Calculated properties

PET-OMAD-S (machine-learned potential) predicts that Sb₄Se₃ (space group R-3m) has a wavenumber of the lowest-lying optical phonon at the Brillouin zone centre (negative if imaginary) of 31.61 1/cm.
PBEsol predicts that RbRhS₂ (space group R-3m) has a wavenumber of the lowest-lying optical phonon at the Brillouin zone centre (negative if imaginary) of 83.89 1/cm.